Simulation summary

Formula	Case	Method	Remark	k_stretch(Cu–O) for the 3 nearest O atoms [eV/Å²]	Cu–O stretching force constant for the 4th to 6th nearest O atoms [eV/Å²]	Cu–In stretching force constant for the nearest In atom [eV/Å²]	Cu–In stretching force constant for the 2nd to 4th nearest In atoms [eV/Å²]
bixbyite indium oxide	Cu in an interstitial position, charge +1	r²SCAN	rough, as an atom is too loosely held to be harmonic	1.6	0.1	6.4	4.3